First-principles data

A Zn atom (bonded to 4 O; 2.60 Å from the defect) at interstitial H (charge +1; as a hydroxyl; nearest metals Zn at 2.6 Å, Zn at 2.6 Å and In at 3.1 Å) in reduced-density amorphous InGaZnO$_4$ (ρ = 4.75 g cm⁻³) was studied in LAK on r2SCAN geometries (remark: such values missed their lab check; a learned potential made the glass; the sign means little, as η is near 1), where its ⁶⁷Zn NQCC (C_Q) equals 15.4 MHz.